Benchmark for RbH2PO4 (I-42d)

Lattice constant a. Calculations give 7.565 Å with rev-vdW-DF2, 7.5 Å with r2SCAN+rVV10, 7.717 Å with PBE, 7.796 Å with BLYP, 7.632 Å with HSE06, 7.537 Å with vdW-DF3-opt2, 7.872 Å with revPBE, 7.55 Å with optB86b-vdW, 7.551 Å with r2SCANh, 7.532 Å with r2SCAN0, 7.63 Å with PBE0, 7.58 Å with revPBE+D3, 7.439 Å with LDA and 7.601 Å with PBEsol. In the lab it is 7.607 Å (paraelectric tetragonal, 298 K, neutron diffraction).

C12. Calculations give -15.5 GPa with LDA. Experiment gives -6.4 GPa (tetragonal, single crystal, 298 K).

C33. Calculations give 70.5 GPa with LDA. In the lab it is 52.96 GPa (KDP type, single crystal) and 50 GPa (single crystal).

C11. Calculations give 106 GPa with LDA. Measurements give 66.97 GPa (tetragonal, single crystal, 293 K), 63 GPa (single crystal) and 67 GPa (tetragonal, single crystal, 299 K).

C13. Calculations give 20.3 GPa with LDA. Experiment gives 14.92 GPa (tetragonal, single crystal, 293 K).

Density. Calculations give 2.754 g/cm³ with PBE and 2.91 g/cm³ with r²SCAN. In the lab it is 2.866 g/cm³ (tetragonal, 293 K), 2.8 g/cm³ (tetragonal, single crystal, 298 K), 2.805 g/cm³ (single crystal) and 2.858 g/cm³ (298 K).